DFT results

ordered Hg0.5Cd0.5Se [R3m, #160] | r2SCAN+rVV10 | gravimetric O2 uptake in the first step: 10.2 %
LaRh3Si2 [P6/mmm] | DFT (r2SCAN) | density: 8.39 g cm⁻³ | DOS(E_F): 0.23 per eV per atom
BeF2 [Amm2] | DFT-PBE | density: 1.28 g cm⁻³ | ΔE vs. competing phases: 23 meV/atom | cohesive energy of the solid: 5.25 eV/atom; vs observed: BeF2 (amorphous, glass): density 1.99 g/cm³; BeF2 (phase not stated): cohesive energy 359.4 kcal/mol (experimental atomization energy per formula unit)
LiYVO4 [Pnma] | r2SCAN+U | largest atomic magnetic moment: 0.71 μ_B | saturation magnetic polarisation J_s: 0.00 T | ferromagnetic stabilization energy relative to the lowest competing magnetic order: -2 meV per magnetic atom